Relaxed structures from a DFT study of interstitial Si near the interface of SiO2 on Si3N4

They can include metastable forms and reference structures, such as a clean host or a free molecule. Learned potentials proposed many of the starting structures, and made any amorphous part.

A periodic cell (H22N162O150Si195, charge +2), relaxed in HSE06:
529
Lattice="11.3 11.3 0 -11.3 11.3 0 0.0291 0.0511 25.4063" pbc="T T T"
O 6.303 10.148 0.127
O -4.99 10.155 0.131
Si -4.432 8.633 0.238
Si 6.868 8.629 0.234
N 1.8 6.484 0.343
Si -8.081 9.747 0.303
Si 3.217 9.741 0.3
O -0.807 10.594 0.346
O 10.499 10.592 0.325
N 1.801 17.792 0.349
O -2.277 5.897 0.362
N -0.575 7.881 0.443
O -2.291 17.211 0.366
N -0.577 19.181 0.435
Si -1.649 2.264 0.694
Si -1.652 13.567 0.705
O 4.996 5.93 0.787
N -7.101 8.386 0.809
N 4.194 8.378 0.803
O 4.991 17.236 0.8
N 1.68 9.28 0.881
N 1.683 20.581 0.879
O -0.203 2.964 0.957
O -0.209 14.272 0.968
Si 1.165 2.036 1.066
N -7.514 11.16 1.085
N 3.781 11.157 1.077
Si 1.159 13.346 1.075
Si -5.169 16.11 1.074
Si 6.129 16.119 1.086
N -2.987 3.106 1.282
Si 3.488 3.845 1.323
Si -5.783 10.923 1.273
Si 5.516 10.921 1.27
N -2.996 14.405 1.281
Si 3.487 15.153 1.326
Si -1.28 6.623 1.405
Si -1.283 17.928 1.406
N -5.024 12.35 1.615
N 6.28 12.347 1.605
O -8.734 13.858 1.684
O 2.562 13.866 1.688
N -6.203 14.825 1.72
N 5.096 14.83 1.721
N -4.668 7.975 1.826
N 6.629 7.974 1.824
N 9.281 12.187 1.832
Si -0.671 11.141 1.897
Si 10.632 11.137 1.88
N -2.02 12.195 1.856
N -0.08 5.524 2.002
Si 1.539 6.147 1.964
N -0.084 16.828 2.001
Si 1.535 17.456 1.969
Si -3.519 12.909 2.071
Si 7.788 12.907 2.063
N 0.692 0.889 2.215
N 0.681 12.203 2.23
N 2.729 4.979 2.338
N 2.726 16.288 2.338
N -4.179 5.298 2.43
Si -6.259 8.436 2.368
Si 5.035 8.429 2.361
N -4.186 16.594 2.421
Si 1.312 9.206 2.575
Si 1.315 20.509 2.574
Si -5.773 13.47 2.715
Si 5.532 13.469 2.701
Si -3.253 3.905 2.788
N -6.081 10.074 2.794
N 5.206 10.068 2.789
Si -3.26 15.207 2.786
Si -3.89 6.94 2.944
N -2.136 7.124 2.892
H -1.015 9.067 2.938
N -0.305 9.79 2.878
Si -7.53 11.035 2.876
Si 3.759 11.031 2.863
Si -3.902 18.232 2.942
N -2.146 18.409 2.899
H -1.015 20.366 2.944
N -0.306 21.086 2.857
N 1.486 7.558 3.075
N 1.485 18.86 3.086
Si -0.304 4.626 3.445
N -4.217 13.861 3.405
N 7.086 13.856 3.399
Si -0.309 15.925 3.442
H 3.638 6.889 3.46
N -8.898 10.193 3.509
N 2.388 10.202 3.513
H 3.638 18.214 3.484
N -6.981 12.579 3.632
N 4.312 12.577 3.6
N 0.888 3.43 3.741
N -1.796 3.866 3.722
N -6.882 7.517 3.694
N 4.406 7.504 3.683
N 0.889 14.739 3.743
N -1.799 15.154 3.716
Si 0.725 1.697 3.821
Si 2.391 4.245 3.842
Si 0.716 13.013 3.833
Si 2.39 15.556 3.839
H -1.561 1.852 4.1
H -1.579 13.111 4.084
N -0.811 1.277 4.448
Si -1.627 6.737 4.523
N -0.812 12.606 4.496
Si -1.644 17.998 4.525
N -0.128 6.006 4.64
N -4.447 7.407 4.575
N 6.831 7.378 4.578
N -0.129 17.297 4.641
N 2.419 5.672 4.728
Si 1.351 6.924 4.711
N 2.419 16.972 4.738
Si 1.351 18.226 4.724
N -9.328 12.442 4.905
N 1.973 12.461 4.902
N 3.437 3.53 4.997
N 3.462 14.842 4.969
N -2.839 5.576 5.114
Si 5.246 7.217 5.146
Si -9.381 10.717 5.093
Si 1.904 10.738 5.094
Si -7.766 13.166 5.101
Si 3.541 13.179 5.053
H 7.491 13.747 5.141
N -2.869 16.835 5.109
Si -6.028 7.241 5.15
H -3.878 13.748 5.161
Si -2.237 4.038 5.434
Si -2.269 15.301 5.424
N 0.359 10.453 5.736
N 0.36 21.691 5.673
N -2.008 7.808 5.847
Si -0.985 11.635 5.827
Si 10.321 11.581 5.76
Si -3.487 6.873 5.912
N -3.245 13.997 5.934
N 8.135 13.993 5.906
Si 3.351 16.301 5.935
Si -3.516 18.131 5.915
N -2.026 19.038 5.851
Si 3.305 4.992 5.955
N 4.856 5.686 6.023
N 4.896 16.998 6
H 5.608 10.694 6.096
N 1.857 7.703 6.206
N -8.209 10.136 6.239
N 8.973 10.629 6.242
N 1.889 18.985 6.225
N 3.065 10.157 6.252
N -2.343 10.709 6.327
H -0.408 16.242 6.287
H -0.447 5.029 6.378
H -5.726 10.686 6.436
N 5.067 8.297 6.542
N -6.2 8.294 6.564
N 4.233 12.825 6.606
N -1.096 15.566 6.601
N -1.113 4.317 6.652
N -7.124 12.831 6.689
Si -7.914 8.522 6.8
Si 3.355 8.523 6.78
Si 4.399 11.11 6.798
Si -1.977 9.1 6.911
Si -1.977 20.342 6.883
Si -7.01 11.129 6.97
N -0.564 0.818 7.315
N 2.273 5.167 7.37
N -4.262 6.577 7.391
Si 0.394 10.671 7.439
N -0.539 12.165 7.385
N 2.366 16.453 7.383
Si -5.519 16.576 7.423
Si 5.839 16.589 7.387
N -4.305 17.852 7.395
Si 0.37 21.911 7.377
Si -3.863 13.802 7.51
Si 7.52 13.776 7.475
N 6.117 14.86 7.524
N -5.263 14.845 7.632
Si 1.829 6.79 7.728
N 7.711 9.146 7.724
Si 8.04 10.869 7.694
Si 1.885 18.072 7.738
Si 6.33 8.139 7.834
N -3.563 9.181 7.787
Si -3.286 10.915 7.792
N 6.858 12.13 7.776
Si -4.939 8.149 7.857
N -4.486 12.176 7.939
N -0.52 20.547 7.949
N -0.508 9.315 7.993
Si 4.753 13.852 7.952
N -9.665 11.486 8.15
Si -6.644 13.848 8.085
Si -1.041 3.787 8.233
N 0.632 14.481 8.227
Si -1.024 15.106 8.196
N 0.583 3.138 8.274
N 3.171 7.685 8.308
N 1.627 11.54 8.315
N 3.213 18.974 8.328
Si 0.533 1.472 8.407
N -2.364 2.702 8.489
N 4.364 10.803 8.518
Si 0.531 12.843 8.459
N -2.412 14.084 8.474
Si 1.944 4.059 8.623
Si 2.029 15.333 8.611
N -7.08 10.834 8.701
N 4.968 16.818 8.833
N 4.905 5.539 8.852
N 0.592 6.962 8.949
N 3.334 14.316 8.851
N -8.049 14.386 8.888
N 0.646 18.218 8.947
Si 5.769 11.664 9.104
N 8.872 11.154 9.173
Si -5.645 11.676 9.234
Si 0.288 8.611 9.31
Si 2.803 10.836 9.32
N -2.394 11.239 9.252
Si 0.269 19.87 9.293
Si -6.954 6.988 9.427
Si 4.296 7.011 9.427
Si -8.702 10.95 9.437
N -5.646 8.131 9.476
N 5.602 8.157 9.453
N 5.331 13.213 9.534
N -1.081 4.853 9.581
Si 9.414 12.748 9.57
Si -2.021 12.887 9.606
N -1.033 16.121 9.574
H -6.022 16.279 9.608
H 5.413 16.304 9.585
N -6.222 13.16 9.707
N 1.818 9.503 9.883
N 1.706 20.82 9.869
N -0.211 1.247 9.967
N -0.309 12.873 10.043
H -1.941 16.316 9.969
H -1.958 4.886 10.076
N 1.69 4.837 10.153
Si 0.233 5.742 10.196
N 1.737 16.049 10.167
Si 0.293 17.009 10.186
N -4.839 10.655 10.302
N 6.458 10.669 10.277
Si 3.886 13.608 10.323
Si -7.756 13.585 10.416
N 3.129 12.021 10.631
Si -3.281 11.217 10.706
Si 8.053 11.168 10.663
N -8.894 12.268 10.676
Si -5.43 9.138 10.846
Si 5.842 9.166 10.809
N -0.324 8.729 10.919
N -0.381 19.927 10.882
N 3.851 6.498 11.025
H -2.46 7.139 10.977
N 8.449 12.856 10.972
N -3.006 12.955 10.995
N 3.89 17.744 11.017
H -2.488 18.287 11.026
Si 2.907 5.018 11.332
Si 2.968 16.276 11.331
Si 0.646 0.826 11.368
Si 1.265 9.151 11.46
Si 1.18 20.472 11.461
Si 0.222 13.031 11.581
N 3.733 14.699 11.687
N -7.679 14.772 11.709
N -0.141 6.277 11.838
Si -1.305 7.589 11.767
N -0.11 17.499 11.827
Si -1.314 18.789 11.758
O 6.985 8.737 11.907
O -4.247 8.785 11.941
N -6.833 9.134 11.907
N 4.412 9.212 11.905
Si 2.204 11.905 11.986
N 8.673 10.736 12.231
Si -7.527 7.594 12.3
Si 3.77 7.622 12.318
N -10.379 10.635 12.267
N 1.14 10.608 12.341
N -2.692 10.874 12.312
N 2.049 19.26 12.39
N 2.055 7.983 12.457
Si 9.084 12.447 12.482
N -0.52 1.557 12.595
Si -2.538 12.599 12.57
O 2.218 5.398 12.77
N -0.901 13.146 12.816
O 2.253 16.643 12.758
Si 1.142 6.587 12.947
O 5.593 16.013 12.948
Si 1.173 17.858 12.922
Si 7.41 9.909 12.988
Si -3.935 9.972 13.045
N 6.062 11.072 13.022
O -5.751 15.989 12.972
N -5.303 11.058 13.065
N -1.712 8.219 13.312
Si -6.748 10.186 13.325
Si 4.604 10.26 13.287
Si -6.889 14.838 13.283
Si 4.535 14.812 13.283
N -1.725 19.435 13.294
H -1.226 9.091 13.479
O -8.094 11.053 13.533
O 3.123 11.363 13.451
H -1.135 20.23 13.517
O 5.404 13.518 13.629
N -6.653 7.013 13.742
N 4.677 7.067 13.731
O 8.04 12.923 13.662
O -6.136 13.478 13.653
Si -9.656 10.696 13.805
O -3.523 13.052 13.761
Si -5.285 5.952 13.914
O -3.849 6.756 13.874
Si -5.305 17.226 13.914
O -3.853 17.994 13.851
Si 1.538 10.661 13.992
Si -5.009 12.431 14.039
Si 6.525 12.434 13.967
Si 0.09 1.851 14.143
O 1.144 3.062 14.209
O 1.149 14.23 14.202
Si -0.082 13.208 14.31
O 0.819 6.855 14.53
Si -2.913 7.955 14.52
O 0.826 18.111 14.496
Si -2.919 19.189 14.499
O 3.511 3.803 14.645
N 7.483 9.376 14.629
O 0.583 11.746 14.639
O -10.409 11.83 14.631
O 3.535 14.951 14.604
N -3.779 9.446 14.678
O 1.432 20.663 14.659
O 1.607 9.369 14.835
N -6.5 9.493 14.905
N 4.723 9.594 14.873
O -1.079 2.131 15.198
Si -6.821 7.866 15.238
Si 4.501 7.912 15.221
O -5.091 5.144 15.312
O -5.134 16.467 15.34
Si 2.179 3.293 15.449
O -1.112 13.609 15.425
Si 2.2 14.492 15.441
Si 1.541 7.896 15.544
O -5.052 11.792 15.531
O 6.391 11.8 15.463
Si 1.49 19.267 15.451
Si 6.234 10.171 15.625
Si -5.091 10.147 15.677
O 3.07 7.524 15.845
O 3.01 18.866 15.802
O -2.199 18.998 15.928
O -2.21 7.748 15.954
O 2.356 13.033 16.203
O -5.703 7.364 16.32
O 5.644 7.435 16.287
O -8.93 13.174 16.258
O 1.463 4.369 16.473
O 1.444 15.528 16.472
Si -4.994 5.944 16.713
Si -5.002 17.285 16.723
Si -1.097 1.967 16.799
O -0.844 5.789 16.852
O 0.829 8.156 16.946
O -0.852 17.002 16.851
O 0.804 19.492 16.884
Si -1.101 13.293 17.011
Si -2.042 6.79 17.248
O 6.067 9.945 17.223
O 8.712 12.822 17.152
Si -2.023 18.055 17.235
O 0.047 0.946 17.275
O -3.515 6.1 17.343
O -5.204 9.921 17.285
O 0.057 12.235 17.342
O -2.591 12.805 17.26
O -3.515 17.404 17.346
Si 0.15 4.651 17.427
Si 1.662 12.146 17.436
Si -9.649 12.176 17.38
O -0.776 3.349 17.531
O 1.93 10.53 17.515
O -9.368 10.553 17.464
Si 0.178 15.924 17.478
O 5.435 16.386 17.718
O -5.883 16.456 17.749
O -0.73 14.63 17.793
Si 1.2 20.525 18.094
Si 1.191 9.207 18.153
O -6.685 14.098 18.363
O 4.662 14.071 18.381
Si 7.944 13.063 18.542
Si 5.799 10.747 18.622
Si -3.414 13.08 18.614
O -4.099 14.543 18.575
O 7.249 14.525 18.583
O -1.647 18.79 18.637
O -1.696 7.519 18.663
O -0.242 9.669 18.738
Si -5.525 10.744 18.658
O -4.535 11.982 18.749
O 6.806 11.971 18.677
O -9.081 12.848 18.741
O 2.257 12.874 18.741
Si -5.567 15.216 18.728
Si 5.781 15.192 18.736
O -0.227 20.971 18.718
O -6.974 11.447 18.769
O 4.348 11.444 18.779
O 0.54 5.078 18.916
O 0.644 16.451 18.91
Si -7.516 12.935 19.135
O 2.082 8.386 19.234
Si 3.822 12.93 19.159
O 2.084 19.689 19.19
Si -1.339 20.123 19.538
Si -1.374 8.844 19.562
O 9.017 12.777 19.701
O 8.539 9.545 19.755
O -2.78 9.595 19.783
O -2.332 12.823 19.77
O 6.019 9.809 19.921
O -5.308 9.83 19.979
O 3.819 6.551 20.236
O -5.601 15.911 20.173
O 5.728 15.927 20.16
O 3.837 17.871 20.217
Si 0.714 4.955 20.516
Si 2.491 7.449 20.517
Si 0.753 16.283 20.521
Si 2.507 18.778 20.488
O 1.83 3.807 20.724
O -7.397 13.404 20.671
O 3.919 13.402 20.692
O 1.849 15.113 20.728
Si 7.357 9.818 20.846
O 1.291 6.426 20.939
Si -3.959 9.845 20.886
O 1.324 17.747 20.958
O -0.714 20.032 21.042
Si 4.822 5.598 21.102
O -0.739 8.747 21.061
Si 4.84 16.916 21.082
Si 8.95 12.27 21.236
O -0.666 4.528 21.299
Si -2.367 12.293 21.297
O -0.639 15.84 21.284
Si 3.117 3.233 21.516
O -3.664 11.32 21.54
O 7.647 11.303 21.477
Si 3.137 14.546 21.526
O 10.22 11.342 21.59
O -1.088 11.361 21.613
O 2.869 8.445 21.741
O 2.88 19.774 21.718
O 3.979 4.526 21.98
O -5.495 6.525 21.976
O 5.794 6.509 21.986
O -4.029 8.701 22.024
O 7.257 8.69 21.998
O 8.952 13.683 22.029
O 4.003 15.842 21.964
Si -0.483 9.96 22.141
O -2.342 13.707 22.085
Si -0.474 21.245 22.127
O 1.1 10.257 22.344
O 1.102 21.558 22.35
Si -1.277 3.53 22.465
Si -1.251 14.856 22.469
O -8.66 13.746 22.814
O 2.665 13.769 22.833
Si -4.487 7.392 22.883
Si 6.808 7.389 22.874
O -0.029 2.675 23.008
Si -9.118 9.22 22.961
Si 2.17 9.216 22.967
O -0.005 13.988 22.996
O -3.205 6.482 23.285
O -3.207 17.785 23.277
O -1.173 9.477 23.512
O -1.175 20.759 23.494
Si 1.394 2.936 23.685
O -1.994 4.307 23.693
Si 1.408 14.251 23.692
O -1.951 15.643 23.7
O 1.445 4.615 23.752
O 1.259 8.163 23.799
O 1.45 15.93 23.752
O 1.275 19.461 23.794
O 3.67 6.548 24.004
O 3.676 17.854 24.009
O -8.091 9.847 24.059
O 3.202 9.845 24.058
Si -2.967 5.359 24.441
N -5.188 7.785 24.395
N 6.11 7.784 24.388
Si -2.961 16.669 24.438
Si 2.535 5.506 24.578
Si 2.537 16.818 24.583
H -1.731 1.822 24.732
H -1.724 13.118 24.744
O 1.5 1.888 24.915
O 1.495 13.201 24.923
O -4.381 4.779 25.028
O -4.373 16.073 25.016
Si -6.597 7.175 25.137
Si 4.701 7.169 25.128
Si -1.343 9.276 25.1
Si -1.343 20.575 25.085
O 3.351 4.243 25.183
O 3.348 15.549 25.186
Si 1.076 8.002 25.389
O -2.857 8.883 25.361
O 8.441 8.887 25.354
Si 1.078 19.307 25.384
